First-principles data

Li2MgGeTe4 [I-4, #82], +2% biaxial strain in the (001) plane
functional: r2SCAN meta-GGA
lattice parameter a: 6.592 Å
unit-cell parameter c: 11.74 Å
D_calc: 4.043 g/cm3
⟨dNN⟩: 2.680 Å
minimum distance from Te to its nearest neighbors: 2.603 Å
distance from Te to its farthest first-shell neighbor: 2.895 Å

HfPt4Se9Te [P3m1, #156]
functional: BEEF-vdW
calculated bandgap energy: 0.00 eV